Simulation summary

LDA (VWN) gives L12 Pt3Sn a density of states within about 0.2 eV of the Fermi energy of 0.297 states/eV per atom and a mean magnitude of the group velocity on the Fermi surface of 3.085 10⁵ m/s. MACE-MPA-0 (machine-learned potential) gives Mn3CuO4 (R-3m) a frequency of the lowest Γ-point optical mode (negative values denote imaginary frequencies) of -85.86 cm⁻¹. HSEsol predicts that ordered In0.5Ga0.25Al0.25P (No. 8) (ε_biax = -2% in the (001) plane) has a theoretical smallest direct gap of 1.974 eV. PBEsol predicts that anatase hafnium dioxide (remark: doubtful: it includes the strain energy of another functional's geometry) has an enthalpy of formation of -3.63 eV/atom. Measurements on HfO2 (phase not stated) find a formation enthalpy of -1140 kJ/mol (293 K). HSE06@PBE gives ordered Ga0.75Al0.25Sb (No. 38) (at 1.5 GPa) a theoretical smallest direct gap of 0.998 eV. PBE gives a two-dimensional crystal of hafnium trisulfide (both in-plane lattice constants changed by +0.8%) a theoretical E_g of 1.25 eV. PBEsol gives SrBaHf2O6 (Fm-3m) a conduction-band effective mass of 0.46 m_0. PBEsol gives AlBiO4 (No. 154) (at the lattice parameters of AlSbO4) (remark: without LO-TO splitting) a highest phonon wavenumber at q = 0 (without LO–TO splitting) of 824 cm⁻¹.